| Formula | Space group | Functional | Result | expt. |
|---|---|---|---|---|
| B12H12IRb3 | #166 | r²SCAN shifted to the HSE06 gap | static refractive index n(0) 1.77; optical permittivity ε_opt 3.14; n at 589 nm 1.80; Δn(λ → ∞) 0.007; 589 nm birefringence 0.008; Abbe's number 39 | - |
| MgRb2Sb2Yb | #115 | r²SCAN+rVV10 shifted to the HSE06 gap | static refractive index n(0) 2.52; optical permittivity ε_opt 6.37; n at 589 nm 2.82; Δn(λ → ∞) 0.105; 589 nm birefringence 0.146; lowest photon energy with direct absorption coefficient α_dir ≥ 1 μm⁻¹ 1.75 eV | - |
| Li4Se4Sn | #62 | r²SCAN shifted to the HSE06 gap | static refractive index n(0) 2.24; optical permittivity ε_opt 5.04; n at 589 nm 2.40; Δn(λ → ∞) 0.112; 589 nm birefringence 0.167; lowest photon energy with direct absorption coefficient α_dir ≥ 1 μm⁻¹ 2.73 eV | - |
| Ag2Na2PuSe4 | #12 | r²SCAN shifted to the HSE06 gap | static refractive index n(0) 2.96; optical permittivity ε_opt 8.74; n at 589 nm 2.46; Δn(λ → ∞) 0.515; 589 nm birefringence 0.622; lowest photon energy with direct absorption coefficient α_dir ≥ 1 μm⁻¹ 1.02 eV | - |
| NbO6ScYb2 | #225 | r²SCAN shifted to the HSE06 gap | static refractive index n(0) 2.46; optical permittivity ε_opt 6.06; n at 589 nm 3.00; lowest photon energy with direct absorption coefficient α_dir ≥ 1 μm⁻¹ 1.93 eV; calculated absorption threshold measured from the band-gap energy 0.00 eV; lowest photon energy with direct absorption coefficient α_dir ≥ 10 μm⁻¹ 1.96 eV | - |
| C4H14Br4N2Pb | #2 | r²SCAN+rVV10 shifted to the HSE06 gap | static refractive index n(0) 1.88; optical permittivity ε_opt 3.52; n at 589 nm 1.95; Δn(λ → ∞) 0.031; 589 nm birefringence 0.050; Abbe's number 16 | - |
| Y(SeO3)Cl | Pnma | r²SCAN shifted to the HSE06 gap | static refractive index n(0) 1.78; optical permittivity ε_opt 3.18; n at 589 nm 1.81; Δn(λ → ∞) 0.093; 589 nm birefringence 0.101; Abbe's number 41 | - |
| Ca2CrTaO6 | C2/m | r²SCAN+U shifted to the HSE06 gap | static refractive index n(0) 2.07; optical permittivity ε_opt 4.28; n at 589 nm 2.12; Δn(λ → ∞) 0.019; 589 nm birefringence 0.019; Abbe's number 32 | - |
| Co3O16P4Sb | #6 | r²SCAN+U shifted to the HSE06 gap | static refractive index n(0) 1.85; optical permittivity ε_opt 3.43; n at 589 nm 1.82; Δn(λ → ∞) 0.092; 589 nm birefringence 0.160; lowest photon energy with direct absorption coefficient α_dir ≥ 1 μm⁻¹ 1.94 eV | - |
| CeCsF6K2 | #146 | r²SCAN+U shifted to the HSE06 gap | static refractive index n(0) 1.42; optical permittivity ε_opt 2.01; n at 589 nm 1.43; Δn(λ → ∞) 0.002; 589 nm birefringence 0.002; Abbe's number 80 | - |
| CoMn5O24P6 | #1 | r²SCAN+U shifted to the HSE06 gap | static refractive index n(0) 2.00; optical permittivity ε_opt 4.01; n at 589 nm 2.33; Δn(λ → ∞) 0.077; 589 nm birefringence 0.253; lowest photon energy with direct absorption coefficient α_dir ≥ 1 μm⁻¹ 2.12 eV | - |
| Cr3GaSe8Ti | #160 | r²SCAN shifted to the HSE06 gap | static refractive index n(0) 3.22; optical permittivity ε_opt 10.4; n at 589 nm 3.98; Δn(λ → ∞) 0.010; 589 nm birefringence 0.578; lowest photon energy with direct absorption coefficient α_dir ≥ 1 μm⁻¹ 1.18 eV | - |
| LiO5TeV | #19 | r²SCAN shifted to the HSE06 gap | static refractive index n(0) 2.13; optical permittivity ε_opt 4.53; n at 589 nm 2.21; Δn(λ → ∞) 0.130; 589 nm birefringence 0.149; Abbe's number 19 | - |
| CsNa(ClO4)2 | R-3m | r²SCAN shifted to the HSE06 gap | static refractive index n(0) 1.57; optical permittivity ε_opt 2.46; n at 589 nm 1.58; Δn(λ → ∞) 0.006; 589 nm birefringence 0.006; Abbe's number 78 | - |
| AlCdCl6Na | #149 | r²SCAN+rVV10 shifted to the HSE06 gap | static refractive index n(0) 1.75; optical permittivity ε_opt 3.06; n at 589 nm 1.77; Δn(λ → ∞) 0.031; 589 nm birefringence 0.033; Abbe's number 45 | - |
| C21H13NOS2 | P-1 | r²SCAN+rVV10 shifted to the HSE06 gap | static refractive index n(0) 2.04; optical permittivity ε_opt 4.14; n at 589 nm 2.32; Δn(λ → ∞) 0.630; 589 nm birefringence 0.981; lowest photon energy with direct absorption coefficient α_dir ≥ 1 μm⁻¹ 2.36 eV | - |
| C32H24N2O2 | #2 | r²SCAN+rVV10 shifted to the HSE06 gap | static refractive index n(0) 1.94; optical permittivity ε_opt 3.78; n at 589 nm 2.06; Δn(λ → ∞) 0.527; 589 nm birefringence 0.694; Abbe's number 8.8 | - |
| KH | Fm-3m | r²SCAN shifted to the HSE06 gap | static refractive index n(0) 1.58; optical permittivity ε_opt 2.49; n at 589 nm 1.62; Abbe's number 18; lowest photon energy with direct absorption coefficient α_dir ≥ 1 μm⁻¹ 4.50 eV; calculated absorption threshold measured from the band-gap energy 0.00 eV | refractive index 1.453 (at 589 nm, 298 K) |
| AgAs2O6 | C2/m | r²SCAN shifted to the HSE06 gap | static refractive index n(0) 2.50; optical permittivity ε_opt 6.23; n at 589 nm 4.01; Δn(λ → ∞) 0.814; 589 nm birefringence 2.481; lowest photon energy with direct absorption coefficient α_dir ≥ 1 μm⁻¹ 2.01 eV | - |
| AgP2Rb5 | #194 | r²SCAN+rVV10 shifted to the HSE06 gap | static refractive index n(0) 2.39; optical permittivity ε_opt 5.73; n at 589 nm 3.07; Δn(λ → ∞) 0.424; 589 nm birefringence 0.932; lowest photon energy with direct absorption coefficient α_dir ≥ 1 μm⁻¹ 1.70 eV | - |
| Cl3La3NpO6 | #176 | r²SCAN shifted to the HSE06 gap | static refractive index n(0) 2.08; optical permittivity ε_opt 4.33; n at 589 nm 2.13; Δn(λ → ∞) 0.059; 589 nm birefringence 0.071; Abbe's number 26 | - |
| CsSrSbBr6 | P312 | r²SCAN+rVV10 shifted to the HSE06 gap | static refractive index n(0) 1.89; optical permittivity ε_opt 3.57; n at 589 nm 1.98; Δn(λ → ∞) 0.005; 589 nm birefringence 0.010; Abbe's number 13 | - |
| FeSSb | #14 | r²SCAN shifted to the HSE06 gap | static refractive index n(0) 4.19; optical permittivity ε_opt 17.6; n at 589 nm 5.09; Δn(λ → ∞) 0.050; 589 nm birefringence 0.491; lowest photon energy with direct absorption coefficient α_dir ≥ 1 μm⁻¹ 1.75 eV | - |
| GeSeS | P21/c | r²SCAN+rVV10 shifted to the HSE06 gap | static refractive index n(0) 2.46; optical permittivity ε_opt 6.07; n at 589 nm 2.63; Δn(λ → ∞) 0.133; 589 nm birefringence 0.127; Abbe's number 11 | - |
| C12H8MoN2O4Zn | #11 | r²SCAN+rVV10 shifted to the HSE06 gap | static refractive index n(0) 1.99; optical permittivity ε_opt 3.97; n at 589 nm 2.09; Δn(λ → ∞) 0.510; 589 nm birefringence 0.628; Abbe's number 13 | - |
| Ba2K3O6Pu | #12 | r²SCAN shifted to the HSE06 gap | static refractive index n(0) 1.81; optical permittivity ε_opt 3.29; n at 589 nm 1.85; Δn(λ → ∞) 0.057; 589 nm birefringence 0.062; Abbe's number 34 | - |
| Tl4ErY3S8 | R-3m | r²SCAN+rVV10 shifted to the HSE06 gap | static refractive index n(0) 2.57; optical permittivity ε_opt 6.59; n at 589 nm 2.74; Δn(λ → ∞) 0.088; 589 nm birefringence 0.109; lowest photon energy with direct absorption coefficient α_dir ≥ 1 μm⁻¹ 3.33 eV | - |
| BaCrCsF6 | #74 | r²SCAN+U shifted to the HSE06 gap | static refractive index n(0) 1.49; optical permittivity ε_opt 2.23; n at 589 nm 1.50; Δn(λ → ∞) 0.023; 589 nm birefringence 0.023; Abbe's number 76 | - |
| BiI2F | Immm | r²SCAN shifted to the HSE06 gap + SOC | static refractive index n(0) 2.58; optical permittivity ε_opt 6.68; n at 589 nm 3.35; Δn(λ → ∞) 1.012; 589 nm birefringence 2.035; lowest photon energy with direct absorption coefficient α_dir ≥ 1 μm⁻¹ 2.15 eV | - |
| Cl6GdRh | #5 | r²SCAN+rVV10 shifted to the HSE06 gap | static refractive index n(0) 1.97; optical permittivity ε_opt 3.88; n at 589 nm 2.03; Δn(λ → ∞) 0.041; 589 nm birefringence 0.048; Abbe's number 20 | - |
| La6O12U | #148 | r²SCAN shifted to the HSE06 gap | static refractive index n(0) 1.99; optical permittivity ε_opt 3.95; n at 589 nm 2.03; Δn(λ → ∞) 0.044; 589 nm birefringence 0.048; Abbe's number 35 | - |
| K2PrSmS4 | P2/m | r²SCAN+rVV10 shifted to the HSE06 gap | static refractive index n(0) 2.17; optical permittivity ε_opt 4.73; n at 589 nm 2.29; Δn(λ → ∞) 0.119; 589 nm birefringence 0.151; Abbe's number 14 | - |